Computed values

crystal, space group, system, method, remark, surface energy [J/m2]
nickel beryllium silicide Ni₂BeSi₂, No. 164, "(0001) face, spin-paired calculation", r2SCAN meta-GGA, -, 1.9
thallium bismuth ditelluride, No. 194, (0001) face, r2SCAN+rVV10, -, 0.3
scandium magnesium carbide Sc₃MgC, No. 221, (1 0 0) face, DFT-LDA, -, 1.2
tristrontium uranate, No. 14, (1 1 2̄) face, r2SCAN meta-GGA, -, 1.1
barium magnesium iridium oxide Ba₂MgIrO₆, No. 225, (2 1 0) face, r2SCAN meta-GGA, -, 1.3
strontium ruthenium oxide Sr₇Ru₃O₁₃, No. 123, (0 0 1) face, r2SCAN meta-GGA, -, 0.8
intermetallic CoNiBe₂, No. 123, "(1 1 0) face, spin-paired calculation", r2SCAN meta-GGA, -, 2.9
cobalt nickel hydride CoNi₃H₆, No. 1, (0 0 1) face, r2SCAN meta-GGA, -, 0.7
L12 Ni₃Ge, -, (1 1 0) face, r2SCAN meta-GGA, -, 2.1
magnesium polonide, No. 194, (101̄2) face, r2SCAN+rVV10, perhaps lowered by a distortion, 0.5
Sc₂HfB₄O, No. 166, (011̄8) face, r2SCAN meta-GGA, -, 2.3
iron aluminum silicide FeAl₂Si, No. 136, (1 1 1) face, r2SCAN meta-GGA, -, 1.4
cesium gold bromide Cs₃AuBr, No. 40, (0 7 1) face, r2SCAN+rVV10, -, 0.2
tricalcium dinitride, No. 206, (2 1 1) face, r2SCAN meta-GGA, may be polar, 1.1
SrAlSi, P-6m2, (10-12) surface, r2SCAN meta-GGA, -, 0.9
intermetallic Sc₂MgAl₅, No. 123, (1 0 0) face, r2SCAN+rVV10, -, 1.5
yttrium scandium oxide Y₃ScO₆, No. 148, (213̄1) face, r2SCAN meta-GGA, -, 1.4
LiAlGe6, P-1, (1-10) surface, r2SCAN+rVV10, may be polar, 1.1
lithium uranium cobalt boride LiUCo₂B₈, No. 26, (1 1 1) face, r2SCAN meta-GGA, -, 2.2
cesium sodium iron fluoride Cs₂NaFeF₆, No. 225, (1 1 1) face, r2SCAN meta-GGA, -, 0.4
intermetallic Gd₂Ir₃Zn, No. 166, (123̄2) face, r2SCAN meta-GGA, -, 1.7
intermetallic La₃Lu₅Pd₄, No. 25, (0 0 1) face, r2SCAN meta-GGA, -, 0.7
intermetallic LiAu₇, No. 225, (1 1 0) face, r2SCAN meta-GGA, -, 1.0
FeAlN2, P-4m2, (102) surface, r2SCAN meta-GGA, may be polar, 2.3